Computed values

Formula, Space group, System, Method, Remark, Result
PtPdSb2, P-3m1, "Si_Sb center, 1 of 18 replaced", PBEsol, -, DOS near EF (about ±0.4 eV) 0.463 states/eV per atom
HfV2P, Cmcm, -, PBEsol, -, DOS near EF (about ±0.2 eV) 0.496 states/eV per atom; modulus of rigidity (Hill average) 114.7 GPa; aggregate Young's modulus Y (VRH) 286.2 GPa; VRH Poisson's ratio 0.247; longitudinal sound speed in the polycrystalline material 6.196 km s⁻¹; transverse sound velocity vt of the polycrystalline aggregate 3.591 km s⁻¹
Au8Ag3Ga2, Cmmm, -, PET-OMat-S (machine-learned potential), without LO-TO splitting, maximum zone-center phonon frequency (no LO-TO splitting) 187 1/cm
W2S2SeTe, P3m1, "I_Te center (site 2 of 2), 1 of 6 replaced", rVV10, -, theoretical energy of the lowest unoccupied state relative to the highest occupied state 0.000 eV
Ba2Ag, Pnma, -, PET-MAD-S 1.6 (machine-learned potential), -, V/N 47 Å^3/atom
HfY5P6, C2/m, "(010) face, thickness t = 5.9 Å", r2SCAN, -, mean distance to the closest neighbouring atom 2.717 Å; extent of the slab's atomic coordinates along the surface normal 3.897 Å; separation of the closest pair of atoms 2.700 Å
BiPdMg4, -, "(001)-cut slab, ≈10-Å-thick layer with the outermost Mg substituted by Zn, indices in the ordered crystal's lattice basis", HSE06, -, work function φ 3.9 eV
Ga2Mn2Sc2C, C2/m, -, PBEsol+DMFT, -, highest long-lived on-site d-electron moment in the paramagnetic (PM) phase 0.600 Bohr magnetons; largest instantaneous d-shell magnetic moment 2.082 Bohr magnetons; mass enhancement m*/m 1.537
NiNbTi, Ima2, "V_Nb⁰ center, 24 atoms per supercell", SG4, -, DOS near EF (about ±0.4 eV) 1.138 states/eV per atom
Fe5Sb4, I4/m, "Fe_i⁰ center, 27-atom simulation cell, Fe-rich chemical potentials", r2SCAN, -, formation energy 0.5 eV
MgBaSiS4, P2_1/m, "V_S⁰ center (site 1 of 3), 28-atom supercell, referenced to the pure elements", GAM, -, formation energy 2.3 eV
Pt3RhLa2Si4, C222, "Sc_La center, 1 of 6 replaced", PBEsol, -, DOS near EF (about ±0.4 eV) 0.509 states/eV per atom